First-principles data

Calculations on Y2In3Ga3 (Pmmm) with r2SCAN yield an interband ε2 (0.5 eV) of 59, an interband ε2 (0.75 eV) of 26, an interband ε2 (1 eV) of 35, an interband ε2 (1.25 eV) of 40, an interband ε2 (1.5 eV) of 39 and an interband ε2 (2 eV) of 28.